NbRu$_2$Si$_2$Zr (Pm), +2% biaxial strain parallel to (010) | r²SCAN | volume 15.5 Å³/atom
FeGaO$_3$ (R32) | PBEsol | volume 9.8 Å³/atom
TaRuNiCo (Pmmm) | PET-OMat-S (machine-learned potential) | volume 13.1 Å³/atom
Sr2TiRuO6 (I4/m) | PBEsol | volume 11.8 Å³/atom